{"formula": "SiCl2CH2CHCH2* → SiClCH2CHCH2* + Cl* on the Ni/Si-terminated NiSi(010) surface (lattice parameters b < a < c)", "xc": "harmonic transition-state theory on rev-vdW-DF2", "remark": "this method missed its lab check on barriers", "200 °C forward rate constant, log10(k/s⁻¹)": 9.8, "300 °C forward rate constant, log10(k/s⁻¹)": 10.3, "400 °C forward rate constant, log10(k/s⁻¹)": 10.7, "log₁₀(k_−1/s⁻¹), reverse step, per site with θ = 1 for each reacting adsorbate, T = 300 °C": 8.3}
{"formula": "reaction Rh(MeCp)(chd)* → Rh(cyclo[CH2CHCHCHCHCH])(MeCp)* + H* on Rh(111) precovered with 10.2 H per nm²", "case": "1.57 nm² cell, chd: 1,3-cyclohexadiene", "xc": "harmonic transition-state theory on optB88-vdW//rev-vdW-DF2", "remark": "the same calculation in rev-vdW-DF2 missed its lab check on clean surfaces' barriers; may be too fast, as any rise to the separated fragments isn't counted", "200 °C forward rate constant, log10(k/s⁻¹)": 5.7, "300 °C forward rate constant, log10(k/s⁻¹)": 6.9, "400 °C forward rate constant, log10(k/s⁻¹)": 7.8}
{"formula": "elementary step MoOCl3* → MoOCl2* + Cl* on O-covered Mo(110) with 10.7 preadsorbed O atoms per nm²", "case": "in-plane cell area 1.12 nm²", "xc": "harmonic transition-state theory on r2SCAN+rVV10//rev-vdW-DF2", "remark": "the same calculation in rev-vdW-DF2 missed its lab check on clean surfaces' barriers; the layer rearranges into a higher form than its reference, and a lower one may exist; an adsorbed state may be short-lived; it may split as it lands; a ligand has nearly left the adsorbed molecule; the layer has a lower arrangement that the search missed; may be too fast, as any rise to the separated fragments isn't counted", "200 °C forward rate constant, log10(k/s⁻¹)": 7.7, "300 °C forward rate constant, log10(k/s⁻¹)": 8.6, "400 °C forward rate constant, log10(k/s⁻¹)": 9.3}
{"formula": "elementary step SiH2I2* → SiHI2* + H* on the Si termination of TaSi2(10-12) at 9.2 nm⁻² Cl precoverage", "case": "in-plane cell area 1.53 nm²", "xc": "harmonic transition-state theory on rev-vdW-DF2", "remark": "this method missed its lab check on clean surfaces' barriers; the surface itself rearranges; the layer rearranges into a lower form than its reference; it may split as it lands; the layer has a lower arrangement that the search missed; counts from the reactant's rearranged layer; the top may be too high, as its layer is in a higher form than the reactant's; may include a further rebuilding of the surface; the layer is metastable", "200 °C forward rate constant, log10(k/s⁻¹)": -7.4, "300 °C forward rate constant, log10(k/s⁻¹)": -3.9, "400 °C forward rate constant, log10(k/s⁻¹)": -1.4}
{"formula": "SiCl3OH* → SiCl3* + OH* on O-precovered, Si-terminated Mo3Si(110) (11.8 O/nm²)", "case": "in-plane cell area 1.35 nm²", "xc": "harmonic transition-state theory on rev-vdW-DF2", "remark": "this method missed its lab check on clean surfaces' barriers; the surface itself rearranges; it may split as it lands; the layer has a lower arrangement that the search missed; only an estimate, as no saddle converged", "200 °C forward rate constant, log10(k/s⁻¹)": -7.2, "300 °C forward rate constant, log10(k/s⁻¹)": -3.6, "400 °C forward rate constant, log10(k/s⁻¹)": -1.1}
{"formula": "reaction Zr(CH3)(Cp)* → Zr(Cp)* + CH3* on Al-terminated D023-ZrAl3(110)", "xc": "harmonic transition-state theory on rev-vdW-DF2", "remark": "this method missed its lab check on barriers", "200 °C forward rate constant, log10(k/s⁻¹)": 8.3, "300 °C forward rate constant, log10(k/s⁻¹)": 9.2, "400 °C forward rate constant, log10(k/s⁻¹)": 9.9, "log₁₀(k_−1/s⁻¹), reverse step, per site with θ = 1 for each reacting adsorbate, T = 300 °C": 7.2}
{"formula": "the reaction Ti(CH3)2Cp2* → Ti(CH3)2(Cp)* + (Cp)* on Si-terminated C54-TiSi2(111) precovered with 5.5 I per nm²", "case": "1.82 nm² cell", "xc": "harmonic transition-state theory on rev-vdW-DF2", "remark": "this method missed its lab check on clean surfaces' barriers; the surface itself rearranges; DFT didn't follow the whole path; may be too fast, as any rise to the separated fragments isn't counted", "200 °C forward rate constant, log10(k/s⁻¹)": -2.8, "300 °C forward rate constant, log10(k/s⁻¹)": -0.1, "400 °C forward rate constant, log10(k/s⁻¹)": 1.7}
{"formula": "NiN_ads → Ni_ads + N_ads on NiAl(100), Al-terminated", "xc": "harmonic transition-state theory on rev-vdW-DF2", "remark": "this method missed its lab check on barriers", "200 °C forward rate constant, log10(k/s⁻¹)": 11.1, "300 °C forward rate constant, log10(k/s⁻¹)": 11.4, "400 °C forward rate constant, log10(k/s⁻¹)": 11.6, "log₁₀(k_−1/s⁻¹), reverse step, per site with θ = 1 for each reacting adsorbate, T = 300 °C": 2.6}
{"formula": "the reaction (MeCp)* → cyclo[C(CH2)CHCHCHCH]* + H* on Si-terminated ZrSi2(021) (axes c < a < b)", "xc": "harmonic transition-state theory on optB88-vdW//rev-vdW-DF2", "remark": "the same calculation in rev-vdW-DF2 missed its lab check on barriers", "200 °C forward rate constant, log10(k/s⁻¹)": 1.9, "300 °C forward rate constant, log10(k/s⁻¹)": 3.6, "400 °C forward rate constant, log10(k/s⁻¹)": 4.9, "log₁₀(k_−1/s⁻¹), reverse step, per site with θ = 1 for each reacting adsorbate, T = 300 °C": 0.0}
{"formula": "reaction Ru(acac)2(CO)2* + O* → Ru(acac)2(CO)* + CO2* on Ru(10-15) precovered with 5.9 O per nm²", "case": "1.69 nm² cell, acac: acetylacetonate", "xc": "harmonic transition-state theory on rev-vdW-DF2", "remark": "this method missed its lab check on clean surfaces' barriers; the layer rearranges into a higher form than its reference, and a lower one may exist; the search may have missed a lower arrangement of the layer; the barrier may be too low, as DFT didn't follow the whole path; DFT didn't follow the whole path; may be too fast, as any rise to the separated fragments isn't counted", "log10 of the forward rate constant in s⁻¹ at 200 °C, per site at unit coverages": -5.8, "log10 of the forward rate constant in s⁻¹ at 300 °C, per site at unit coverages": -2.4, "log10 of the forward rate constant in s⁻¹ at 400 °C, per site at unit coverages": 0.0}
{"formula": "the reaction Hf(MeCp)2(NH2)* → Hf(MeCp)(NH2)* + (MeCp)* on Hf/N-terminated HfN(100)", "xc": "harmonic transition-state theory on RPBE//rev-vdW-DF2", "remark": "only an estimate, as no saddle converged", "200 °C forward rate constant, log10(k/s⁻¹)": 12.9, "300 °C forward rate constant, log10(k/s⁻¹)": 13.0, "400 °C forward rate constant, log10(k/s⁻¹)": 13.1, "log₁₀(k_−1/s⁻¹), reverse step, per site with θ = 1 for each reacting adsorbate, T = 300 °C": 3.9}
{"formula": "loss of one H atom from adsorbed CHCHCC to the Al/Ru-terminated RuAl(110) surface, leaving CCHCC* and H*", "xc": "harmonic transition-state theory on RPBE//rev-vdW-DF2", "200 °C forward rate constant, log10(k/s⁻¹)": 5.6, "300 °C forward rate constant, log10(k/s⁻¹)": 6.9, "400 °C forward rate constant, log10(k/s⁻¹)": 7.9, "log₁₀(k_−1/s⁻¹), reverse step, per site with θ = 1 for each reacting adsorbate, T = 300 °C": 6.6}
{"formula": "reaction SiH3N(CH3)2* → N(CH3)2* + SiH3* on Co/Si-terminated CoSi(100) precovered with 3.4 N(CH3)2 per nm²", "case": "in-plane cell area 1.17 nm²", "xc": "harmonic transition-state theory on rev-vdW-DF2", "remark": "this method missed its lab check on clean surfaces' barriers; the layer rearranges into a higher form than its reference, and a lower one may exist; it may split as it lands; the barrier may be too high, as the path starts above the reactants' lowest state; may be too fast, as any rise to the separated fragments isn't counted", "200 °C forward rate constant, log10(k/s⁻¹)": -2.6, "300 °C forward rate constant, log10(k/s⁻¹)": 0.0, "400 °C forward rate constant, log10(k/s⁻¹)": 1.9}
{"formula": "H-transfer step from adsorbed CH3C(CH3)OH to the Pt(111) surface, CH3C(CH3)OH* → CH3C(CH3)O* + H*", "xc": "harmonic transition-state theory on optB88-vdW//rev-vdW-DF2", "remark": "the same calculation in rev-vdW-DF2 missed its lab check on barriers", "200 °C forward rate constant, log10(k/s⁻¹)": 5.5, "300 °C forward rate constant, log10(k/s⁻¹)": 6.7, "400 °C forward rate constant, log10(k/s⁻¹)": 7.5, "log₁₀(k_−1/s⁻¹), reverse step, per site with θ = 1 for each reacting adsorbate, T = 300 °C": 5.7}
{"formula": "reaction ScCp2Cl* → Sc(cyclo[CCHCHCHCH])CpCl* + H* on Al/Sc-terminated Al3Sc(111) precovered with 3.4 CH3CH(CH2)CH3 per nm²", "case": "in-plane cell area 2.03 nm²", "xc": "harmonic transition-state theory on optB88-vdW//rev-vdW-DF2", "remark": "the same calculation in rev-vdW-DF2 missed its lab check on clean surfaces' barriers; may be too fast, as any rise to the separated fragments isn't counted", "200 °C forward rate constant, log10(k/s⁻¹)": -4.1, "300 °C forward rate constant, log10(k/s⁻¹)": -1.4, "400 °C forward rate constant, log10(k/s⁻¹)": 0.6, "common logarithm of the reaction probability per surface collision from the gas phase at 300 °C, layer blocking not included": -12.4}
{"formula": "decomposition of Al(CH3)2Cl* to Al(CH3)2* + Cl* on Al/Co-terminated CoAl(110) preloaded with 6.6 Cl/nm²", "case": "in-plane cell area 0.91 nm²", "xc": "harmonic transition-state theory on RPBE//rev-vdW-DF2", "remark": "an adsorbed state may be short-lived; the program warned about an electronic state; the layer rearranges into a higher form than its reference, and a lower one may exist; no saddle, and the path may rise further; may be too fast, as any rise to the separated fragments isn't counted; the reactant is unbound in this method, so this means little", "200 °C forward rate constant, log10(k/s⁻¹)": 7.5, "300 °C forward rate constant, log10(k/s⁻¹)": 8.4, "400 °C forward rate constant, log10(k/s⁻¹)": 9.0}